Calculated properties

At the DFT-HSE06 level, Co5IrTe12 (C2/m) shows a calculated band gap of 0.00 eV.